Computed values

HSE06 predicts that the F_N-B_Ga associate in wurtzite GaN (space group P6_3mc) (charge +1, spin 1/2, about C1 symmetry, nucleus: B with 3 N at 1.53 Å, part of the defect, 3.71 Å from the atom with the most spin) (remark: this charge is never the stable one; in a test radical the isotropic part was over 25% off the all-electron value) has a principal ¹¹B hyperfine value (smallest in size) of 0.62 MHz, a principal ¹¹B hyperfine value (middle in size) of -0.98 MHz, a principal ¹¹B hyperfine value (largest in size) of -1.05 MHz and a core-polarization part of the isotropic ¹¹B hyperfine coupling of -0.02 MHz.

PBEsol predicts that complex of one Si atom on an Mo site and one Mo vacancy in MoSi2 (space group I4/mmm) (remark: the same calculation in r2SCAN missed its lab check on diffusion in compounds; a lower path may exist) has a migration barrier (in the basal plane) of 4.31 eV, a migration barrier counted from the lowest metastable state on its path (in the basal plane) of 3.95 eV and a migration barrier (along c) of 6.53 eV.

PBEsol predicts that a supported Pt_6 cluster on NH2- and NH-covered β-Si3N4(10-10) (4.5 and 4.5 per nm², respectively) (lowest form found, unreacted with the surface) (remark: the same calculation in r2SCAN+rVV10 missed its lab check; a lower flat form between the capping groups may have been missed; rests on an intact structure that is metastable against reacting with the surface; the flat form isn't level) has an energy per atom relative to the bulk metal of 1.76 eV, an energy to split into adsorbed clusters of 4 and 2 atoms of 2.97 eV and an energy to split into adsorbed clusters of 3 and 3 atoms of 1.86 eV.

rev-vdW-DF2 gives the band of the antisymmetric Al-O stretch of OH bonded to three Al (7 modes per cell) on chlorinated α-Al2O3(0001), with 5.1 terminal Cl and 5.1 bridging OH per nm² (1.4 nm² cell) a mean length of the stretching bonds of 1.850 Å.

LAK on r2SCAN geometries gives an O atom (bonded to 1 In and 3 Zn; 2.17 Å from the defect) at an O vacancy holding one H (charge +1; as H on metal; the missing O was bonded to 1 In and 3 Zn; nearest metals In at 1.8 Å, Zn at 2.1 Å, Zn at 2.2 Å, Zn at 2.2 Å and In at 3.3 Å) in amorphous In-Zn-O with In:Zn = 1:3 (remark: such values missed their lab check; a learned potential made the glass) a quadrupole coupling C_Q of ¹⁷O of -1.85 MHz.

r2SCAN+rVV10//rev-vdW-DF2 predicts that the reaction CNH* → CN* + H* on Si-terminated IrSi(011) (axes b < a < c) precovered with 15.3 Si per nm² (1.57 nm² cell) (remark: not checked against measurements; the surface itself rearranges; an adsorbed state may be short-lived; the layer is metastable) has a reaction energy (each species adsorbed separately) of -0.39 eV.

BEEF-vdW on rescaled rev-vdW-DF2 geometries predicts that H diffusion into the Ru(10-10) surface (the most weakly bound atom of an adsorbed layer of 10.1 H atoms/nm² (7 per cell), with the others left on the surface, from its most stable site up to 2.15 Å deep to that 2.15 to 4.3 Å deep) (remark: not checked against measurements; the saddle leads to a state with another adatom moved) has an overall barrier (without zero-point energy) of 0.64 eV.

HSE06-D3(BJ)//r2SCAN+rVV10 with a ωB97M-V cluster correction gives the etch step (*Si)2(*SiF)SiF + F(g) → (*Si)2SiF2 + *SiF• (F• breaking the Si-Si dimer bond; biaxially strained by +2%) on (2×1) Si(100) with F on every dimer atom, one each (1.23 nm² cell) (remark: not checked against measurements) a reaction energy (from the separated reactants to the product) of -4.00 eV.